Simulation summary

amorphous InGaZnO_x (In/Ga/Zn molar ratio 4/2/3), O atom (of a hydroxyl; neighbours Zn at 2.03 Å (which has 4 O), Zn at 2.05 Å (5 O), In at 2.26 Å (5 O); H at 0.979 Å; 0.98 Å from the defect) at interstitial H (charge +1; as a hydroxyl; nearest metals Zn at 2.3 Å, Zn at 2.4 Å, Zn at 2.4 Å, In at 2.5 Å and Ga at 3.0 Å), broadening = 1 eV, energy calibrated to expt. ZnO peak | LAK with a full core hole on r²SCAN geometries (remark: not checked against measurements; a learned potential made the glass) | O K-edge XAS peak cross-section (1st of 2 peaks) 1.57 Mb | σ$_{peak}$ (O K-edge, 2nd of 2 peaks) 0.45 Mb
(101)-oriented alpha-cristobalite SiO$_{2}$ with 4.9 Q3 Si-OH surface sites per nm², band of the Si-O stretch of OH bonded to Si (mixed with the bend of OH bonded to Si; motion of the slab's own bonds; 2 modes per cell) at the reacting site before the step Mo(CO)6 → Mo(CO)5* + CO, cell area 1.6 nm² | rev-vdW-DF2 (remark: not checked against measurements) | infrared intensity per cell for polarization perpendicular to the surface 180 km/mol
H–Si(100)(2×1) with one Si–H bond per dimer atom, band of the Si-H stretch of SiH bonded to Ru and three Si (one mode per cell) at the reacting site after the step Si-H* + RuCp2 → Si-Ru(C5H5)* + CpH, cell area 1.2 nm² | PBEsol (remark: not checked against measurements; the product may have lower forms; rough, from few k-points) | total in-plane IR intensity per cell (both components added) 240 km/mol
wurtzite GaN (space group P63mc), Hg on Ga's site | DD-RSH-CAM (remark: a charge may not be stable; this method missed its lab check) | charge-state transition level (+/0) referenced to the VBM 0.58 eV | charge-state transition level (+/0) under the CBM 3.06 eV | charge-state transition level (0/-) referenced to the VBM 1.10 eV | charge-state transition level (0/-) under the CBM 2.53 eV [expt.: GaN (P63mc): defect level above the valence band = 0.41 eV (for Hg, acceptor); GaN (wurtzite, P63mc): defect level above the valence band = 0.41 eV (for Hg, acceptor, Ga site, first of two levels)]